DFT results

| crystal | case | functional | remark | result |
|---|---|---|---|---|
| melt-quenched amorphous InGaZnO4 (quench rate 3 K/ps) | O atom (bonded to 1 In, 1 Ga and 2 Zn; 3.32 Å from the defect) at an O vacancy holding one H (charge +1; as H on metal; the missing O was bonded to 1 In and 2 Ga; nearest metals Ga at 1.5 Å, Ga at 2.0 Å, In at 2.5 Å, In at 3.2 Å and Ga at 3.6 Å) | LAK on r2SCAN geometries | such values missed their lab check; a learned potential made the glass; includes a lasting rearrangement of the glass | C_Q(¹⁷O) -3.31 MHz |
| amorphous InGaZnO_x (In/Ga/Zn molar ratio 3/1/1) | O atom (bonded to 4 In at 2.17 to 2.40 Å), melt-quench model no. 3, without defects | r2SCAN with semicore states | such values missed their lab check; a learned potential made the glass | C_Q(¹⁷O) 2.94 MHz |
| amorphous InGaZnO_x (In/Ga/Zn molar ratio 5/1/6) | O atom (bonded to 1 In and 3 Zn at 1.93 to 2.17 Å), melt-quench model no. 3, without defects | HSE06 on r2SCAN geometries | such values missed their lab check; a learned potential made the glass | C_Q(¹⁷O) -2.09 MHz |
| amorphous indium gallium oxide with an atomic In:Ga ratio of 1:1 | O atom (bonded to 1 In and 2 Ga; 3.47 Å from the defect) at interstitial H (charge +1; as a hydroxyl; nearest metals Ga at 2.5 Å, Ga at 2.6 Å, In at 2.7 Å, In at 3.0 Å and In at 3.0 Å) | r2SCAN | such values missed their lab check; a learned potential made the glass | C_Q(¹⁷O) 6.51 MHz; electric field gradient asymmetry parameter 0.33 |
| amorphous InGaZnO_x (In/Ga/Zn molar ratio 1/2/1) | O atom (bonded to 1 In, 2 Ga and 1 Zn; 3.17 Å from the defect) at interstitial H (charge -1; as a hydroxyl; nearest metals Zn at 2.3 Å, Ga at 2.4 Å, Zn at 2.9 Å, In at 2.9 Å and Ga at 3.0 Å) | r2SCAN | such values missed their lab check; a learned potential made the glass; metals trap two of the electrons, and in HSE06 such forms are almost never as stable as charge +1; includes a lasting rearrangement of the glass | C_Q(¹⁷O) -3.18 MHz; electric field gradient asymmetry parameter 0.49 |
| amorphous InGaZnO_x (In/Ga/Zn molar ratio 1/3/6) | O atom (bonded to 2 In, 1 Ga and 1 Zn at 1.87 to 2.19 Å), melt-quench model no. 3, without defects | LAK on r2SCAN geometries | such values missed their lab check; a learned potential made the glass | C_Q(¹⁷O) -3.94 MHz |
| amorphous In-Ga-Zn oxide (In:Ga:Zn = 5:1:3) | O atom (of a hydroxyl; neighbours Zn at 2.04 Å (which has 4 O), In at 2.17 Å (5 O), In at 2.25 Å (6 O); H at 1.006 Å; 1.01 Å from the defect) at interstitial H (charge -1; as a hydroxyl; nearest metals Zn at 2.7 Å, In at 2.8 Å, In at 2.8 Å, In at 2.8 Å and Zn at 2.9 Å) | HSE06 on r2SCAN geometries | such values missed their lab check; a learned potential made the glass; it may ionize in a larger cell; metals trap two of the electrons, and in HSE06 such forms are almost never as stable as charge +1; includes a lasting rearrangement of the glass | C_Q(¹⁷O) -4.44 MHz; electric field gradient asymmetry parameter 0.55 |
| amorphous InGaZnO_x (In/Ga/Zn molar ratio 2/2/1) | O atom (bonded to 1 In, 1 Ga and 1 Zn at 1.84 to 2.14 Å), melt-quench model no. 2, without defects | r2SCAN | such values missed their lab check; a learned potential made the glass | C_Q(¹⁷O) 4.66 MHz; electric field gradient asymmetry parameter 0.57 |
| amorphous InGaZnO_x (In/Ga/Zn molar ratio 3/1/2) | O atom (neighbours Zn at 1.89 Å (which has 4 O), Zn at 1.99 Å (5 O), In at 2.15 Å (5 O), In at 2.39 Å (4 O); 3.57 Å from the defect) at an O vacancy (charge 0; the missing O was bonded to 2 In and 1 Ga; nearest metals In at 1.7 Å, In at 1.9 Å, Ga at 2.3 Å, In at 3.3 Å and In at 3.7 Å) | HSE06 on r2SCAN geometries | such values missed their lab check; a learned potential made the glass; it may ionize in a larger cell | C_Q(¹⁷O) 1.88 MHz; electric field gradient asymmetry parameter 0.80 |
| amorphous InGaZnO_x (In/Ga/Zn molar ratio 4/2/3) | O atom (bonded to 3 In and 1 Zn; 3.28 Å from the defect) at an O vacancy holding two H (charge +2; as one H on metal and a hydroxyl; the missing O was bonded to 4 In; nearest metals In at 2.1 Å, In at 2.3 Å, In at 2.6 Å, In at 2.6 Å and In at 3.3 Å) | r2SCAN | such values missed their lab check; a learned potential made the glass | C_Q(¹⁷O) -2.84 MHz; electric field gradient asymmetry parameter 0.71 |
| amorphous InGaZnO_x (In/Ga/Zn molar ratio 2/1/1) | O atom (bonded to 2 In, 1 Ga and 1 Zn; 3.27 Å from the defect) at an O vacancy holding two H (charge +2; as one H on metal and a hydroxyl; the missing O was bonded to 1 In, 1 Ga and 1 Zn; nearest metals Ga at 1.8 Å, Zn at 2.1 Å, In at 2.1 Å, Ga at 3.0 Å and Zn at 3.6 Å) | HSE06 on r2SCAN geometries | such values missed their lab check; a learned potential made the glass; includes a lasting rearrangement of the glass | C_Q(¹⁷O) 2.98 MHz |
| amorphous In-Ga-Zn oxide (In:Ga:Zn = 1:1:4) | O atom (bonded to 4 Zn; 3.03 Å from the defect) at an O vacancy holding one H (charge -1; as H on metal; the missing O was bonded to 1 Ga and 2 Zn; nearest metals Ga at 1.9 Å, Zn at 2.0 Å, Zn at 2.5 Å, Zn at 3.5 Å and Zn at 3.6 Å) | LAK on r2SCAN geometries | such values missed their lab check; a learned potential made the glass; metals trap two of the electrons, and in HSE06 such forms are almost never as stable as charge +1; includes a lasting rearrangement of the glass | C_Q(¹⁷O) 1.14 MHz |